Crystal & Space group & Case & Theory & Remark & Result \\
\hline
orthorhombic MnOs & #51 & - & r²SCAN+DMFT at 600 K with a fixed double counting, paramagnetic & - & PM-state E$_{gap}$ (DMFT) 0.0 eV; largest instantaneous local magnetic moment along one axis from DMFT 2.18 μ_B; maximum persistent local moment μ$_{loc}$ (one Cartesian component, paramagnetic DMFT) 0.61 μ_B \\
Fe7Co4Ga & P-1 & (1-20) surface & r2SCAN & - & surface formation energy 2.39 J m-2 \\
monoclinic AgCdGaTe$_3$ & #8 & - & G0W0 with spin-orbit coupling & - & computed E$_{gap}$ 0.73 eV \\
trigonal SrAs$_2$O$_6$ & #162 & - & HSE06 & - & computed E$_{gap}$ 5.60 eV \\
ZrSnSb & P4/nmm & - & r2SCAN & - & ΔE$_f$ -0.55 eV atom⁻¹ \\
tetragonal FeCrTeO$_6$ & #102 & - & r2SCAN & - & cell volume per atom 10.6 Å³ per atom \\
Ta3W13 & Amm2 & - & r2SCAN & - & net magnetic moment μ 0.00 Bohr magnetons per atom \\
tetragonal YNi$_4$Cu$_8$ & #139 & - & r2SCAN & - & B$_0$ 156 GPa \\
monoclinic sodium yttrium oxide & #15 & - & HSE06 & - & computed smallest valence-to-conduction band separation at the same k-point 5.96 eV; computed energy gap including spin-orbit interaction 5.94 eV \\
perovskite PrVO$_3$ & - & - & r2SCAN & 4f moments left out & net magnetization after relaxing the spin orientations 0.00 T; net magnetic moment per magnetic atom with unconstrained spin directions 0.00 μ_B \\
triclinic CuV$_3$O$_8$ & #2 & - & r²SCAN+U & - & largest local moment 0.76 μ_B; magnetization 0.00 T; E(lowest non-FM order) − E(FM) -16 meV per magnetic atom \\
Cs3TbF6 & Fm-3m, no. 225 & - & r²SCAN+rVV10 & - & ΔE$_f$ -3.57 eV atom⁻¹ \\
cubic trinickel nitride & #221 & - & r2SCAN & - & modulus of rigidity 59 GPa; Young's modulus of elasticity 160 GPa \\
orthorhombic ScTi$_3$N$_4$ & #65 & - & r2SCAN & - & ΔE$_f$ -1.97 eV atom⁻¹ \\
Ti3Ge & I-4 & (100) surface & r2SCAN & - & surface formation energy 1.89 J m-2 \\
rhombohedral Lu$_2$FeAl$_3$ & #166 & - & r²SCAN+DMFT at 600 K with a fixed double counting, paramagnetic & - & PM-state E$_{gap}$ (DMFT) 0.0 eV; instantaneous on-site magnetic moment m$_{inst}$ (DMFT) 1.96 μ_B; long-time μ$_{loc}$ (DMFT) 0.95 μ_B \\
monoclinic Sc$_2$Mn$_3$Al & #5 & - & r2SCAN & - & B$_0$ 71 GPa \\
orthorhombic Sr$_3$Fe$_2$O$_5$ & #71 & - & r²SCAN+U & - & ΔE$_f$ -2.46 eV atom⁻¹ \\
tetragonal Mg$_3$MnTe$_4$ & #121 & (102) surface plane & r2SCAN & - & surface formation energy 0.39 J m-2 \\
Cu3Mn3O8 & P43212 & - & r²SCAN+U & - & net magnetic moment μ 0.57 Bohr magnetons per atom \\
KTi4N5 & R-3m, no. 166 & - & PBEsol+DMFT at 600 K, paramagnetic & - & correlation-induced mass enhancement calculated with DMFT 1.18; Sommerfeld coefficient γ per formula unit from DMFT 5.5 mJ/(mol K²); instantaneous on-site magnetic moment m$_{inst}$ (DMFT) 1.42 μ_B; long-time μ$_{loc}$ (DMFT) 0.09 μ_B; PM-state E$_{gap}$ (DMFT) 0.0 eV \\
orthorhombic (BrOF$_2$)(AsF$_6$) & #33 & - & r²SCAN+rVV10 & - & B$_0$ 16 GPa \\
monoclinic Ca$_2$NiGa$_3$ & #8 & - & r2SCAN & - & net magnetic moment μ 0.00 Bohr magnetons per atom \\
Sr3CdS4 & Pmmm & - & r2SCAN & - & cell volume per atom 25.8 Å³ per atom \\